DFT results

rev-vdW-DF2//r²SCAN+rVV10 predicts that the etch step *Si + *NH2 + HBr(g) → *Si-Br + NH3(g) (HBr turning NH2 into NH3; once the site has reacted with 2 HBr) on uncovered (0001) surface of beta-phase Si3N4 (A_cell = 1.50 nm²) (remark: not checked against measurements; the surface is metastable, as it has a lower form) has an adsorption energy before reaction (negative if bound) of -0.83 eV and a reaction energy (from the separated reactants to the adsorbed products, before desorption) of -2.07 eV.
HSE06-D3(BJ)//r²SCAN+rVV10 gives the reaction O-Zr(NEtMe)2(OH)* + H2O → O-Zr(NEtMe)(OH)2* + HNEtMe (co-reactant's ligand exchange; following O-H* + Zr(NEtMe)4 → O-Zr(NEtMe)3* + HNEtMe and then O-Zr(NEtMe)3* + H2O → O-Zr(NEtMe)2(OH)* + HNEtMe; the grafted Zr is bonded to one O and one OH of the surface) on α-cristobalite SiO2(101) with a single-silanol surface concentration of 4.9 × 10¹⁴ cm⁻² (A_cell = 1.63 nm²) (remark: not checked against measurements) an adsorption energy before reaction (negative if bound) of -0.84 eV, a reaction energy (from the separated reactants to the separated products) of -0.66 eV, a reaction energy (from the separated reactants to the adsorbed products, before desorption) of -1.55 eV and a desorption energy of the gaseous product of 0.89 eV.
rev-vdW-DF2//r²SCAN+rVV10 predicts that the etch step (*Si)2(*SiH)Si• + CH3Cl(g) → (*Si)2(*SiH)SiCl + CH3(g) (the dangling bond taking Cl from CH3Cl) on H-terminated Si(100)-(2×1) (one H per dimer atom) (A_cell = 1.18 nm²) (remark: not checked against measurements) has an adsorption energy before reaction (negative if bound) of -0.25 eV, a reaction energy (from the separated reactants to the separated products) of -0.40 eV, a reaction energy (from the separated reactants to the adsorbed products, before desorption) of -0.47 eV and a desorption energy of the gaseous product of 0.07 eV.
HSE06-D3(BJ)//r²SCAN+rVV10 gives the etch step (*Ge)GeH2(OH) + HF(g) → *GeH + GeH2F(OH)(g) (HF breaking the last Ge-Ge back bond) on Ge(111):H (1 H per top Ge) (A_cell = 1.25 nm²) (remark: not checked against measurements) an adsorption energy before reaction (negative if bound) of -0.51 eV, a reaction energy (from the separated reactants to the separated products) of 0.13 eV, a reaction energy (from the separated reactants to the adsorbed products, before desorption) of -0.13 eV and a desorption energy of the gaseous product of 0.26 eV.
rev-vdW-DF2//r²SCAN+rVV10 predicts that the reaction O-H* + Sb(NMe2)3 → O-Sb(NMe2)2* + HNMe2 (first ligand exchange) on hydroxylated α-Al2O3(0001), with 15.3 bridging OH per nm² (1.37 nm² cell) (remark: not checked against measurements) has an adsorption energy before reaction (negative if bound) of -0.74 eV, a reaction energy (from the separated reactants to the separated products) of -0.87 eV, a reaction energy (from the separated reactants to the separated products, at the best site found) of -1.00 eV and a reaction energy (from the separated reactants to the adsorbed products, before desorption) of -0.50 eV.
r²SCAN+rVV10 predicts that the ligand transfer F* + SOCl2 → Cl* + SOFCl, which hands Cl to the added Zr atom (originally bonded to 6 F) on β-ZrF4(100) carrying one extra ZrF4 formula unit (1.54 nm² slab cell) (remark: not checked against measurements) has an adsorption energy before reaction (negative if bound) of -1.00 eV, a reaction energy (from the separated reactants to the separated products) of 0.22 eV, a reaction energy (from the separated reactants to the adsorbed products, before desorption) of -0.18 eV and a desorption energy of the gaseous product of 0.40 eV.
r²SCAN+rVV10 gives the reaction O-H* + AlMe3 → O-AlMe2* + CH4 (first ligand exchange) on OH-saturated 4H-SiC(0001) surface, one OH per top Si (A_cell = 0.98 nm²) (remark: not checked against measurements; on the hexagonally stacked one of this polytype's two terraces) an adsorption energy before reaction (negative if bound) of -0.84 eV, a reaction energy (from the separated reactants to the separated products) of -2.43 eV, a reaction energy (from the separated reactants to the adsorbed products, before desorption) of -2.61 eV and a desorption energy of the gaseous product of 0.18 eV.
HSE06-D3(BJ)//r²SCAN+rVV10 predicts that the reaction O-AlMe2* + H2O → O-AlMe(OH)* + CH4 (co-reactant's ligand exchange; following O-H* + AlMe3 → O-AlMe2* + CH4; the grafted Al is bonded to one O and one OH of the surface) on hydroxylated m-HfO2(-111) with 2.3 terminal and 2.3 bridging OH per nm² (A_cell = 1.31 nm²) (remark: not checked against measurements) has an adsorption energy before reaction (negative if bound) of -1.34 eV, a reaction energy (from the separated reactants to the separated products) of -2.18 eV, a reaction energy (from the separated reactants to the adsorbed products, before desorption) of -2.48 eV and a desorption energy of the gaseous product of 0.30 eV.